Calculated properties

## trigonal indium gallium nitride (In₅GaN₆) (space group P3m1)
LDA results
average volume per atom: 14.4 Å³/atom

## WGe2 (space group I4/mmm)
PBE+D3(BJ) results
electronic DOS in a window of about ±0.2 eV centered on the Fermi energy: 0.283 states/eV per atom
mean carrier speed at the Fermi energy: 4.639 10⁵ m/s

## hexagonal ordered W₀.₅Mo₀.₅Co₃ (space group P6̄m2)
MACE-MPA-0 (machine-learned potential) results
average volume per atom: 11.6 Å³/atom

## orthorhombic Ca₃SiSe (space group Imma)
PET-OMAD-S+D3(BJ) (machine-learned potential) results
K0: 40 GPa

## ZnCuTe2 (space group P4/mmm)
PBE results
remark: doubtful: it includes the strain energy of another functional's geometry
heat of formation: -0.05 eV per atom

## tetragonal strontium titanium oxide (SrTiO₃) (space group P4mm)
mBJ results
theoretical band gap: 2.85 eV
experiment: SrTiO3 (perovskite): band gap 3.2 eV (indirect, approximate)

## trigonal WReS₃Te (space group P3m1)
LDA results
electronic DOS in a window of about ±0.2 eV centered on the Fermi energy: 0.498 states/eV per atom
max. atomic spin moment ms: 0.000 μB

## monoclinic HfSi₅N₈ (space group Pm)
MACE-MPA-0 (machine-learned potential) results
min. optical phonon freq. at Γ (imag. as negative): 74.33 cm^-1

## In3Ga3As5Sb (space group Cm), +2.25% uniaxial strain along [010], other dimensions held
LDA results
theoretical band gap: 0.00 eV

## monoclinic intermetallic Fe₃Ni₄ (space group C2/m), -1% biaxial strain in the (100) plane
PBE results
average volume per atom: 11.2 Å³/atom

## L12 Pt₃Ag (space group Pm3̄m), +1.5% biaxial strain in the (110) plane, other dimensions held
PBEsol results
min. optical phonon freq. at Γ (imag. as negative): 115.4 cm^-1

## monoclinic tin magnesium oxide (Sn₅MgO₆) (space group Pm)
r²SCAN+D3(BJ) results
heat of formation: -1.61 eV per atom

## orthorhombic strontium tin zirconium oxide (Sr₂SnZrO₆) (space group Pmm2), at 4 GPa
PBEsol results
remark: doubtful
mh* (harmonic average over directions): 1.293 m_0

## rhombohedral yttrium aluminum oxide (YAlO₃) (space group R3̄c)
HSEsol results
theoretical band gap: 6.73 eV

## monoclinic scandium aluminum oxide (Sc₃AlO₆) (space group Cm)
MACE-MPA-0+D3(BJ) (machine-learned potential) results
average volume per atom: 12.1 Å³/atom

## trigonal AuInSeTe (space group P3m1)
HSE06 results
theoretical band gap: 0.00 eV

## Ga3NPAs (space group Imm2)
PET-MAD-S 1.6 (machine-learned potential) results
remark: without LO-TO splitting
maximum zone-center phonon frequency (no LO-TO splitting): 488 cm^-1

## orthorhombic AlB₂N₃ (space group Imm2)
WC results
mh* (harmonic average over directions): 0.766 m_0

## ZrCr6Ga6 (space group Immm)
PBE results
average volume per atom: 14.4 Å³/atom

## trigonal Zn₆S₂Se₃Te (space group P3m1)
LDA results
conduction-band effective mass: 0.11 m_0

## Hf3ZrSe8 (space group P-4m2)
TPSS results
remark: doubtful: the gap is so narrow that the bands may be inverted
conduction-band effective mass: 0.46 m_0

## hexagonal SbVSe₄ (space group P6̄m2), spins alternating (10-10) planes
PBE+D3(BJ) results
net magnetic moment μ: 0.00 Bohr magnetons per atom

## rhombohedral Mo₂PS₂ (space group R3̄m)
r²SCAN+rVV10 results
average volume per atom: 16.6 Å³/atom

## chalcopyrite AgInSe2 (space group I-42d)
r²SCAN+D3(BJ) results
polycrystalline shear modulus in the Voigt-Reuss-Hill approximation: 12.73 GPa
Young's modulus (Voigt–Reuss–Hill average): 35.40 GPa
elastic stiffness constant C11: 64.51 GPa
elastic stiffness constant C12: 48.81 GPa
elastic stiffness constant C13: 48.67 GPa